Calculated properties

Crystal	Case	Method	Result
SiH2F2 adsorbed on Si-terminated hexagonal MoSi2(10-11)	-	rev-vdW-DF2	largest F-Si bond length inside the adsorbate 1.61 Å; intra-adsorbate Si–H bond length 1.48 Å
SiF4 on the (321) surface of molybdenum precovered with 16.2 silicon atoms per nm²	cell cross-section 1.11 nm^2	rev-vdW-DF2	largest F-Si bond length inside the adsorbate 1.58 Å